DFT results

When the (11-2) surface of CsTa(PO4)2 (space group C2/m) (ending in 2 O over O) is calculated with DFT (r2SCAN), the Δz of surface O (positive away from the slab center) is -0.15 Å.
When substitutional F on the O site (F_O) in sapphire (aluminum(III) oxide) is calculated with hybrid DFT (HSE06), the (−/+) CTL above the VBM is 7.52 eV and the (−/+) CTL below the CBM is 0.59 eV.
When the (111) orthorhombic Ti2VIr surface (space group Ama2) (TiV-terminated, with 2 Ti beneath) is calculated with DFT (r2SCAN), the workfunction is 3.82 eV.
When the (100) triclinic Sr2BiV3O11 surface (space group P-1) (terminated by a half layer of O, with O, a half layer of O and V beneath, from the bulk band edges) is calculated with hybrid DFT (HSE06), the CBM depth below vacuum is 3.89 eV.